Computed values

ferroelectric orthorhombic HfO2, V_{Hf}, charge -3, spin 1/2, about C1 symmetry, nucleus: O with 4 Hf at 2.16 to 2.27 Å and 1 O at 2.20 Å, 2.2 Å from the atom with the most spin
functional: DD-PBE0 on HSE06 geometries
remark: this charge is never the stable one; the electron may be partly the host's own
isotropic ¹⁷O HFCC: -51.7 MHz
¹⁷O anisotropic HFCC A_aniso (A∥ = A_iso + 2A_aniso): -30.6 MHz
¹⁷O C_Q: -2.49 MHz
spin density integrated over the atom's Voronoi cell: 0.179 electrons

alpha-quartz SiO2 (space group P3221, trigonal), Sn_{Si}, charge -1, spin 1/2, about C1 symmetry, nucleus: O with 1 Si at 1.58 Å and 1 Sn at 1.98 Å, 1.98 Å from the atom with the most spin
functional: r2SCAN on HSE06 geometries
remark: a lower, rearranged state exists; in a test radical the isotropic part was over 25% off the all-electron value
isotropic ¹⁷O HFCC: -46.3 MHz
¹⁷O anisotropic HFCC A_aniso (A∥ = A_iso + 2A_aniso): -6.23 MHz

α-Al2O3 (space group R-3c, rhombohedral), Al_{i}, charge -2, spin 1/2, about C3 symmetry, nucleus: O with 4 Al at 1.82 to 2.00 Å, 3.67 Å from the atom with the most spin, mean of 3 alike
functional: hybrid DFT (HSE06)
remark: the state is in doubt
isotropic ¹⁷O HFCC: -1.68 MHz
¹⁷O anisotropic HFCC A_aniso (A∥ = A_iso + 2A_aniso): -0.28 MHz
¹⁷O C_Q: 2.22 MHz
EFG asymmetry parameter η: 0.28
spin density integrated over the atom's Voronoi cell: 0.002 electrons
atomic p spin population ρ_p (PAW sphere): 0.001 electrons